LiLa2FeO6 in R-3, #148
functional: vdW-DF2
remark: not the ground state
largest spin moment on one atom: 2.286 μB

ZrPS in C2/m, neutral N interstitial, 30-atom cell, from the pure elements
functional: DFT (LDA)
remark: doubtful: it includes the strain energy of another functional's geometry
defect formation energy: -0.5 eV

ordered MoReS2.5Te1.5 in Pm, #6, As dopant on a S site (AsS) (site 4 of 5), on 1 of 10 sublattice sites
functional: rVV10
density of states within about 0.4 eV of the Fermi level: 0.438 states/eV per atom

MgYCu4 in F-43m, #216
functional: DFT-HSE06
remark: doubtful: it includes the strain energy of another functional's geometry
energy of formation: -0.2 eV/atom

Cs2FeF6 (11-20) surface in P-3m1, #164, 9.1 Å thick
functional: DFT-PBEsol
net moment: 0.4 μB/atom

BaGaAl in P-6m2, (11-20) surface, 17.7 Å film
functional: DFT-HSE06
work function: 3.2 eV

ordered Si0.25Ge0.75S2 in P1, #1
functional: PET-MAD-S 1.6+D3(BJ) (machine-learned potential)
volume: 24 Å³/atom

La2AuGa7 in P-4m2, #115, neutral Ga on the La site (GaLa), 30-atom simulation cell
functional: DFT-HSE06
density of states within about 0.4 eV of the Fermi level: 0.256 states/eV per atom

YRu2CP in Cmcm, #63
functional: r2SCAN+SOC
volume: 15 Å³/atom

HfPt4S4Se6 in Cm, #8, 2D sheet, 2L
functional: rVV10
remark: doubtful
ionization energy: 5.4 eV

CuF3 in Im-3, #204, Cd dopant on a Cu site (CdCu), on 1 of 8 sublattice sites
functional: DFT-PBEsol
density of states within about 0.4 eV of the Fermi level: 0.412 states/eV per atom

ZnGa2SnN4 in I-4, neutral Zn-on-Sn antisite, 40-atom cell
functional: optB88-vdW
remark: doubtful: the moment doesn't fit the electron count, so bands are partly filled on this k-mesh
net spin moment of the cell: 1.088 μB
largest spin moment on one atom: 0.104 μB

ordered Mg0.25Cd0.75S0.25Te0.75 (11-20) surface in P3m1, #156, 11.1 Å thick
functional: DFT (LDA)
electron affinity: 4.1 eV

Y5CuGa4 (101) surface in P4/mmm, #123, 13.7 Å thick
functional: DFT-HSE06
theoretical band gap: 0.0 eV

Sc2SnN (11-20) surface in P6_3/mmc, #194, 8.2 Å thick
functional: DFT-PBEsol
density of states within about 0.2 eV of the Fermi level: 0.629 states/eV per atom

SrPbScBiO6 in R3, #146
functional: DFT-PBEsol
density: 7.669 g/cm³
mean distance to the nearest neighbour: 2.173 Å
lattice constant a: 5.838 Å
lattice constant c: 14.19 Å
mean distance from Sr to its 3 nearest neighbours: 2.517 Å
mean distance from Pb to its 3 nearest neighbours: 2.556 Å